With r2SCAN meta-GGA, we obtain for ruthenium metal [Fm3̄m, #225] (isotropic in-plane tensile strain, (111) orientation, out-of-plane lattice spacing optimized) (remark: run without spin, though a magnetic state lies lower at the highest stress; past the first instability in r2SCAN) a tension-positive in-plane direct stress along [11̄0] at the highest stress reached of 44.3 GPa, a normal stress along the in-plane direction transverse to [11̄0] at the highest stress (tensile positive, compressive negative) of 44.3 GPa, a shortest Ru–Ru bond length at peak stress among bonds present in the unstrained crystal of 2.69 Å and a longest Ru–Ru bond length at peak stress (bonds as defined in the unstrained crystal) of 3.05 Å. With HSE06 on r2SCAN geometries, we obtain for arsenic on the oxygen site at the undissociated basal-plane screw dislocation in zinc(II) oxide [P6₃mc, #186] (Burgers vector 1/3⟨11-20⟩, line along ⟨11-20⟩, core structure: shuffle set, in the middle of a six-membered ring, one defect per 12.9 Å of line) (remark: not checked against measurements) an ε(0/-1) − E_VBM in the bulk of 1.98 eV. With ωB97M-V/SMD//B3LYP-D4 with no outer waters, we obtain for aqueous-phase [Ba(C₆H₄O₂)(OH)(H₂O)₆]− (distorted capped square antiprismatic, singlet, ligand bound by 2 phenolic O; ligand, in any protonation state: catecholate) an intrinsic atomic orbital (IAO) charge of the Ba atom of 1.83 e, a total IAO partial charge on catecholate of -1.63 e, an IAO charge per coordinated H2O (avg.) of -0.06 e, an OH ligand charge (IAO) of -0.81 e and a maximum hydrogen IAO charge of 0.422 e. Calculations on H interstitial in amorphous In-Ga-Mg-O (In:Ga:Mg = 1:1:1) (E_F at CBM, ½H₂ as reference state, 154-atom structure no. 2) with HSE06 (relaxed in HSE06) (remark: a learned potential made the glass; not checked against measurements) yield a formation energy at the most stable site in charge state +1 of -0.45 eV and a defect formation energy at the lowest-energy site (q = -1, only the hydride counted for q = -1) of 0.47 eV. With r2SCAN+rVV10, we obtain for a parallel bilayer of CdI2-type ZnCl2 with its upper layer shifted 1/6 of the cell's long diagonal from AbC CaB stacking (sites lettered from the bottom, anions upper-case, AbC AbC at 1/3) (remark: not checked against measurements) a stacking energy relative to AbC AbC of 29.47 meV per unit cell and a vertical separation between the closest atomic planes of neighboring layers of 3.425 Å. With optB88-vdW//rev-vdW-DF2, we obtain for the reaction Al(EtCp)I2* → AlI2* + (EtCp)* on Al/Ir-terminated IrAl(110) (remark: the same calculation in rev-vdW-DF2 missed its lab check; an adsorbate's ring lies on the surface, and has nearly left its metal; further bonds break past the saddle) a reaction barrier measured from the adsorbed reactant of 0.66 eV. Calculations on the aqueous conversion of [Sn(C2H4NO2)(OH)(H2O)] (distorted seesaw, singlet, ligand bound by 1 amine N and 1 carboxyl O) to [Sn(C2H4NO2)(OH)] (trigonal pyramidal, singlet, ligand bound by 1 amine N and 1 carboxyl O) (balanced by liquid water; ligand, in any protonation state: glycinate) with LC-ωPBE-D3(BJ)/SMD//B3LYP-D4 with no outer waters (remark: not checked against measurements) yield a ΔG⦵ at 25 °C of -10.1 kJ mol⁻¹. With PBEsol ΔSCF on r2SCAN geometries, we obtain for the B_Al-Ca_Al complex in wurtzite aluminum nitride [P6₃mc, #186] (charge -1, atom: Ca with 5 N at 2.20 to 2.77 Å, part of the defect) (remark: such values missed their lab check, which had only other elements) a Ca 2p core-level binding energy shift relative to substitutional Ca on the Al site in charge state -1 of 0.24 eV. Calculations on a short-circuited WN(0001)/Al₀.₈₆B₀.₁₄N(0001)/WN(0001) capacitor with a wurtzite film and W-terminated electrodes (8 cation layers, chemically ordered alloy with zigzag chains of the minority cation, NiAs-structured WN strained to fit the film, single ferroelectric domain) with TASK on r2SCAN+rVV10 geometries (remark: the same calculation in r2SCAN+rVV10 missed its lab check; the electrode is strained by up to 5.5%; an interface reacted; includes any change in the interface's bonding) yield a ΔΦ_B for electrons (P away from electrode − P toward electrode) of -0.29 eV. Calculations on hafnium disilicide [Cmcm, #63] with RPBE on rescaled r2SCAN geometries yield a bulk electronic density of states at E_F of 0.244 states/(eV atom). With B2GP-PLYP-D3(BJ)//ωB97X-D3(BJ), we obtain for gaseous Hf(iPr)(NMe2)3 (name: tris(dimethylamido)(isopropyl)hafnium) (remark: not checked against measurements) an ionization energy without geometry relaxation of 7.57 eV and an AIE of 6.84 eV. Calculations on Ti on Si's site next to interstitial F in 4H-SiC [P63mc] (4H polytype, charge 0, spin 1/2, on the quasi-cubic site of Si, about Cs symmetry, nucleus: F with 1 C at 1.43 Å and 1 Ti at 1.87 Å, part of the defect, 1.87 Å from the atom with the most spin) with PBEsol on HSE06 geometries (remark: this charge is never the stable one; rough, as it's sensitive to the k-mesh; in a test radical the isotropic part was over 25% off the all-electron value) yield an isotropic ¹⁹F hyperfine coupling constant of 19.6 MHz and an anisotropic hf coupling A_aniso of ¹⁹F (A∥ = A_iso + 2A_aniso) of 5.26 MHz. Calculations on the Ti_Ga-Oᵢ complex in β-gallium(III) oxide [C2/m, #12] (charge 0, spin 1/2, on the Ga site with 6 O at a mean 2.00 Å, about C1 symmetry, nucleus: O with 3 Ga at 1.81 to 1.96 Å, 4.35 Å from the atom with the most spin) with HSE06 hybrid DFT (remark: this charge is never the stable one) yield a ¹⁷O isotropic hyperfine coupling constant of -16.6 MHz, an A_dip(¹⁷O) (A∥ = A_iso + 2A_dip) of -4.94 MHz, a ¹⁷O quadrupolar coupling constant C_Q of 6.47 MHz, an asymmetry parameter η of 0.16, a spin density integrated over the atom's Voronoi cell of 0.027 electrons and a local s-channel spin population (PAW-sphere projection) of 0.002 electrons. With r2SCAN meta-GGA, we obtain for vacancy-mediated migration of Fe in molybdenum mononitride [Pnma, #62] (replacing molybdenum, paired with a molybdenum vacancy, with b < c < a) a q_Bader(Fe) at the transition state of 1.03 e, a local magnetic moment on Fe in the transition state of 2.79 μB, a transition-state relaxation volume of -3.4 Å3, a shortest Fe-N interatomic distance at the saddle point of 2.03 Å and a shortest Fe-Mo interatomic distance at the saddle point of 2.46 Å. With r2SCAN ΔSCF on r2SCAN+rVV10 geometries, we obtain for an O atom (bonded to O, and to 2 Cu of the surface; one of 2 alike) of intact adsorbed O2 on clean Cu(100) (0.99 nm⁻² coverage) an O 1s binding energy (referenced to the Fermi level, calibrated to one measured line) of 530.43 eV. Calculations on Co(iPr-amd)2 adsorbed on Co/Si-terminated CoSi(100) precovered with 3.8 I per nm² (1.56 nm² cell, iPr-amd: N,N'-diisopropylacetamidinate) with RPBE//rev-vdW-DF2 (remark: the same calculation in rev-vdW-DF2 missed its lab check on clean surfaces; the search may have missed a lower arrangement of the layer; may be bound too weakly, as this method favours another spin) yield an E_ads (negative if bound) of 0.56 eV. Calculations on the surface reaction SiH₃Cl* → SiH₃* + Cl* on the (110) face of CsCl-type RuSi with mixed Ru–Si termination and 6.2 preadsorbed CO per nm² (in-plane cell area 0.97 nm²) with r2SCAN+rVV10//rev-vdW-DF2 (remark: not checked against measurements; it may split as it lands; the surface itself rearranges) yield a ΔE_r (each adsorbed species calculated separately) of 0.06 eV. Calculations on an O atom (bonded to 1 In and 2 Zn; 2.82 Å from the defect) at interstitial H (charge +1; as a hydroxyl; nearest metals Ga at 2.4 Å, Zn at 2.5 Å, Ga at 2.8 Å, Zn at 2.9 Å and Ga at 3.1 Å) in amorphous In-Ga-Zn oxide (In:Ga:Zn = 3:2:1) with r2SCAN meta-GGA (remark: such values missed their lab check; a learned potential made the glass) yield a nuclear quadrupole coupling constant C_Q of ¹⁷O of -4.37 MHz and an electric field gradient asymmetry parameter of 0.73. With r2SCAN-D4/SMD//B3LYP-D4, we obtain for SiF₃–OSiF₃ + H2O (aqueous Si–O cleavage assisted by H₃PO₄, SiO₂ cluster model) (plus 3 explicit H2O, etchant conc. 1 M, proceeding associatively) (remark: this method missed its lab check) a ΔG of the reactant complex vs. separated reactants (25 °C) of 22.5 kJ mol⁻¹, a free energy of the Si–O bond-forming transition state TS1 relative to the isolated reactants at 25 °C of 29.9 kJ mol⁻¹, a free energy of intermediate 1 (adduct) at 25 °C with respect to the separated reactants of -0.2 kJ mol⁻¹, a ΔG(separated reactants → adduct Int2) at 25 °C of -3.3 kJ mol⁻¹, a Gibbs energy ΔG at 25 °C of transition state 3 (silicon–oxygen bond cleavage accompanied by hydrogen transfer) referenced to infinitely separated reactants of 8.1 kJ mol⁻¹ and a free energy of the product complex with respect to the isolated reactants at 25 °C of 4.8 kJ mol⁻¹. Calculations on Cu at the Σ19 (331)[1-10] symmetric tilt grain boundary in fcc Al (one solute atom per 0.87 nm²) with r2SCAN meta-GGA (remark: only its sign was checked against measurements) yield a Rice-Wang strengthening energy per solute atom (positive = strengthening, negative = embrittling), solute in its most stable site on either fracture surface of 0.23 eV and a change in work of separation per unit area (solute at its most stable site on either fracture surface) of 0.04 J/m². Calculations on Sc-W co-doped Pbcn HfO₂ (12.5 cat.% Sc, 6.25 cat.% W) (stress-free, Hf₂₆Sc₄W₂O₆₄ SQS supercell, one configuration) with DFT (PBEsol) (remark: not checked against measurements) yield an energy relative to the polar orthorhombic Pca2_1 phase of 30.1 meV per formula unit. Calculations on a Co atom (in C5H5Co; bonded to 5 C, and to 2 O of the surface) of the adsorbed product of the step O-H* + CoCp2 → O-Co(C5H5)* + CpH on monoclinic HfO₂(1̄11) hydroxylated to 2.3 bridged and 2.3 terminal OH groups/nm² (0.76 nm⁻² coverage) with r2SCAN on r2SCAN+rVV10 geometries (remark: the product may have lower forms; less sure, as electrons probably drifted into a level that the hole pulls down) yield a Bader atomic charge q(Co) in the core-hole final state, hole charge counted of 0.75 e, a spin magnetic moment localised on the cobalt site with the core-level vacancy present of 0.51 μB and an adsorbate's uptake of Bader electrons in response to core ionisation (overstates the charge transfer) of 0.46. Calculations on V solute in OsAl [Pm3̄m, #221] (Δμ_i ≤ 0 and vacancy E_f ≥ 0 as the only bounds on the rich limits, no limits from other compounds) with optB86b-vdW on r2SCAN geometries (remark: the same calculation in r2SCAN missed its lab check; this route is in doubt) yield an Os-rich equilibrium activation enthalpy of diffusion via V_Os, with its most stable site as the zero of energy of 5.12 eV, an equilibrium activation energy for diffusion by the Al vacancy mechanism, relative to its most stable site (Os-rich limit) of 6.68 eV, an equilibrium activation energy for diffusion by the Os vacancy mechanism, relative to its most stable site (Al-rich limit) of 2.91 eV and an Al-rich equilibrium activation enthalpy of diffusion via V_Al, with its most stable site as the zero of energy of 7.41 eV. With r2SCAN ΔSCF on r2SCAN+rVV10 geometries, we obtain for an N atom (bonded to 2 C and Si, and to Si of the surface) of intact adsorbed SiMe3(NMe2) on clean, dimerized Si₀.₅Ge₀.₅(100) with p(2x2) dimer buckling (0.82 nm⁻² coverage) (remark: not checked against measurements; one random arrangement of the alloy) a binding-energy offset of the N 1s XPS peak from that of N bonded to 2 C and one Si in gas-phase N-(trimethylsilyl)dimethylamine of 1.58 eV, an initial-state contribution to ΔE_B(N 1s), referenced to the N site with one Si and 2 C neighbors in (CH3)3SiN(CH3)2(g) of 3.79 eV and a ΔBE_FS(N 1s) (final-state term, vs N bonded to 2 C and Si in gas-phase Me3SiNMe2) of -2.21 eV.